DFT results

Cd<sub>2</sub>TiSnO<sub>6</sub> (R3, No. 146)
functional: BLYP
electron effective mass: 0.31 m_e

MoSeTe (R3m), sheet, 1 layer
functional: LDA
electron effective mass: 0.59 m_e

VNbO<sub>5</sub> (Pmc2<sub>1</sub>, No. 26)
functional: optB86b-vdW+U
electron effective mass: 1.24 m_e

TiGeN<sub>2</sub>O (Cc, No. 9)
functional: PBE
remark: doubtful
electron effective mass: 2.00 m_e

Ge1 Hf1 O10 W2 (Pmm2, orthorhombic)
functional: rVV10
remark: doubtful: the gap is so narrow that the bands may be inverted
electron effective mass: 0.29 m_e

SnGeSi<sub>2</sub>O<sub>8</sub> (Pm, No. 6)
functional: PBE+D3(BJ)
electron effective mass: 0.33 m_e

ordered In0.25Ga0.25Al0.5Sb (Cm)
functional: LDA
remark: doubtful: the gap is so narrow that the bands may be inverted
electron effective mass: 0.03 m_e

Sn<sub>2</sub>Ge<sub>2</sub>Se<sub>3</sub>Te (Pm, No. 6), free-standing 2D crystal, 1 layer
functional: rev-vdW-DF2
electron effective mass: 0.15 m_e